bare Mo(110) vs. a-SiO2 (4.1 OH/nm²), initial uptake of tricarbonyl(cycloheptatriene)molybdenum after the inhibitor aniline (100 Pa; a full layer wherever it stays), precursor pressure of 10 Pa
functional: transition-state theory on r²SCAN+rVV10 (no better than guessing on published processes)
remark: this method missed its lab check on sticking probabilities; first steps on ideal surfaces, not a film's selectivity; one patch of a glass that a learned potential made; the slab has a lower form; this approach missed its lab check on selectivity; uptake on Mo(110) is rough; uptake on SiO2 may be too low
log10 of the uptake rate on Mo(110) over that on SiO2 (150 °C): -15.1